Computed values

Crystal & Case & Theory & Maximum bond angle θ(H-C-H) [deg] \\
\hline
gaseous CH3Cl⁺ & doublet, cation of: chloromethane & ωB97X-D3(BJ) & 118 \\